Computed values

WC gives Ge2BiSbSe5 (Cm) a computed minimum direct band gap of 0.314 eV.